First-principles data

We ran r2SCAN molecular dynamics on the recoil ejection of W from the surface of F/W(110) at a coverage of 4.7 atoms/nm² (outward kick perpendicular to the surface on the W atom (10 W-W plus 1 W-F surface bonds, 1.59 Å below the top atom), 0.85 nm² supercell at 0 K, one trajectory after 11.67 eV recoil) and found that its F<sub>restoring</sub> on W at t = 15.73 fs is 4.47 eV/Å, its F<sub>restoring</sub> on W at t = 33.07 fs is 3.74 eV/Å, its F<sub>restoring</sub> on W at t = 49.13 fs is 2.99 eV/Å, its F<sub>restoring</sub> on W at t = 72.01 fs is 3.27 eV/Å, its F<sub>restoring</sub> on W at t = 94.9 fs is 2.31 eV/Å and its F<sub>restoring</sub> on W at t = 124.32 fs is 2.11 eV/Å.